Calculated properties

WPt2Co (space group Cmcm); EAM (force field); highest zone-centre vibration of the computed cell 219.4 cm⁻¹